| crystal | case | functional | remark | harmonic vibrational frequency [cm^-1] |
|---|---|---|---|---|
| (101)-oriented alpha-cristobalite SiO₂ with 4.9 Q3 Si-OH surface sites per nm² | band of the Si-O stretch of OH bonded to Si and Zr (one mode per cell) at the reacting site before the step Zr-O-H* + Hf(NMe2)4 → Zr-O-Hf(NMe2)3* + HNMe2 (earlier: ZrCl4 binds at O-H and loses Cl as HCl, then H2O replaces the grafted group's Cl with OH, releasing HCl (three times)), supercell cross-section 1.6 nm² | rev-vdW-DF2 | such values missed their lab check in r2SCAN+rVV10 | 834 |